formula	space group	system	method	remark	result
tungstenite (WS₂)	P6₃/mmc	Mo–H defect pair (Mo(W)–Hᵢ), 2H polytype, at the measured lattice, charge -1, atom: S with 2 W at 2.39 to 2.41 Å and 1 Mo at 2.41 Å, 2.4 Å from the defect	r²SCAN ΔSCF	such values missed their lab check, which had only other elements	S 2p core-level shift relative to the perfect crystal -0.62 eV; initial-state contribution to the S 2p core-level shift relative to the perfect crystal -0.54 eV; screening contribution to the S 2p binding-energy shift with respect to the pristine crystal -0.08 eV
cubic diamond (C)	-	S–H defect pair (S(C)–Hᵢ), charge -1, atom: S with 1 H at 1.28 Å and 4 C at 1.71 to 1.86 Å, part of the defect	HSE06 ΔSCF on r²SCAN geometries	such values missed their lab check, which had only other elements; one k-point can split like atoms by about 0.3 eV	S 2p binding energy minus that of sulfur substituting for carbon in charge state +2 -7.48 eV
zinc-blende ZnS	F-43m	H–H defect pair (Hᵢ–Hᵢ), charge 0, atom: S with 4 Zn at 2.32 to 2.37 Å, 2.8 Å from the defect	r²SCAN ΔSCF	such values missed their lab check, which had only other elements	S 2p core-level shift relative to the perfect crystal -0.10 eV; initial-state contribution to the S 2p core-level shift relative to the perfect crystal -0.08 eV; screening contribution to the S 2p binding-energy shift with respect to the pristine crystal -0.02 eV
amorphous Al2O3 on monolayer MoS2	-	S atom (bonded to 1 S at 2.02 Å and 3 Mo at 2.39 to 2.40 Å; bonded to the added S; 1.4 Å into the monolayer MoS2 from the interface) at S on O's site (charge +2; 0.6 Å into the amorphous Al2O3 from the interface) in a stack	r²SCAN ΔSCF on HSE06+D3(BJ) geometries	atoms' shifts narrowly missed their lab check; one small model of the interface; includes a wider rearrangement of the stack; atoms move off their sites	S 2p BE shift vs. the same atom without the defect 2.34 eV
c-BN	-	S–vacancy defect pair (S(N)–V(B)), charge -2, atom: S with 3 B at 1.79 Å, part of the defect	PBEsol ΔSCF on r²SCAN geometries	such values missed their lab check, which had only other elements	S 2p binding energy minus that of sulfur substituting for nitrogen in charge state +1 -3.80 eV
baddeleyite-type HfO₂	-	S–S defect pair (S(O)–S(O)), charge +2, on the O site with 3 Hf at 2.04 to 2.14 Å, atom: S with 1 S at 2.07 Å and 5 Hf at 2.42 to 3.32 Å, part of the defect	HSE06 ΔSCF on r²SCAN geometries	such values missed their lab check, which had only other elements	S 2p binding energy minus that of sulfur substituting for oxygen in charge state 0 2.53 eV
beta-Ga2O3	C2/m	S on O's site next to interstitial Li, charge +1, on the O site with 3 Ga at 1.84 to 1.94 Å, atom: S with 3 Ga at 2.17 to 2.29 Å and 1 O at 2.81 Å, part of the defect	PBEsol ΔSCF on r²SCAN geometries	such values missed their lab check, which had only other elements	S 2p binding energy minus that of sulfur substituting for oxygen in charge state 0 0.34 eV
AlN	-	Ca–S defect pair (Ca(Al)–S(N)), charge 0, atom: S with 3 Al at 2.18 Å and 1 Ca at 2.47 Å, part of the defect	r²SCAN ΔSCF	such values missed their lab check, which had only other elements	S 2p binding energy minus that of sulfur substituting for nitrogen in charge state +1 -0.77 eV; initial-state S 2p binding-energy shift with respect to the S_N defect with charge +1 -0.79 eV; core-hole screening contribution to the S 2p binding-energy shift with respect to substitutional S_N with charge +1 0.02 eV
alpha-quartz SiO₂	P3₂21	Hf–S defect pair (Hf(Si)–S(O)), charge 0, atom: S with 1 Si at 2.05 Å and 1 Hf at 2.37 Å, part of the defect	PBEsol ΔSCF on r²SCAN geometries	such values missed their lab check, which had only other elements	S 2p binding energy minus that of sulfur substituting for oxygen in charge state 0 -0.46 eV
4H-SiC	-	S–F defect pair (S(C)–Fᵢ), 4H polytype, charge -1, on the C site with 4 Si at 1.88 to 1.90 Å, atom: S with 4 Si at 2.20 to 2.30 Å and 1 F at 2.32 Å, part of the defect	r²SCAN ΔSCF	such values missed their lab check, which had only other elements	S 2p binding energy minus that of sulfur substituting for carbon in charge state +2 -1.97 eV; initial-state S 2p binding-energy shift with respect to the S_C defect with charge +2 -1.84 eV; core-hole screening contribution to the S 2p binding-energy shift with respect to substitutional S_C with charge +2 -0.13 eV